Calculated properties

r2SCAN+rVV10 run on Cd4TeSeS2 in I-42m finished: density = 5.33 g/cm³, energy above competing phases = 24 meV/atom, cohesive energy = 2.76 eV/atom
r2SCAN+rVV10 run on Mg2BeTe3 in Cmc21 finished: shear modulus = 18 GPa, Young's modulus = 49 GPa
r2SCAN+rVV10 run on Pb5La2S8 in C2/m, (20-1) surface finished: surface energy = 0.42 J/m²
r2SCAN+rVV10 run on Cd29In2Se24S8 in P-42m finished: bulk modulus = 47 GPa
DFT (r2SCAN) run on tetragonal Rb2MgZnF6 in No. 123 finished: formation energy = -3.18 eV per atom
DFT (r2SCAN) run on hexagonal NdBe2BN3H in No. 190 finished: density = 4.59 g/cm³, energy above competing phases = 118 meV/atom
r2SCAN+U run on orthorhombic Fe2VO4(AsO4) in No. 59 finished: largest atomic moment = 3.96 μB, magnetisation = 0.00 T, lead of parallel spins over the best other order = -24 meV per magnetic atom
DFT (r2SCAN) run on triclinic K7LiPb8O12 in No. 1 finished: formation energy = -1.41 eV per atom
DFT (r2SCAN) run on tetragonal Nb10ZnAl4 in No. 136 finished: net magnetic moment = 0.00 μB per atom
r2SCAN+rVV10 run on triclinic Li2SbAsO4F4 in No. 2 finished: formation energy = -2.24 eV per atom
DFT (r2SCAN) run on SrTa2O6 in Pbcn, (311) surface finished: surface energy = 0.98 J/m²
DFT (r2SCAN) run on LiCaLu31O46 in P1, neutral Lu vacancy, Lu-rich finished: formation energy = 1.59 eV